DFT results

[r²SCAN] CuAuZn₂ in I-4m2: copper 3d density of states at the Fermi energy per eV per copper atom = 0.059, gold 5d density of states at the Fermi energy per eV per gold atom = 0.044, zinc 3d density of states at the Fermi energy per eV per zinc atom = 0.006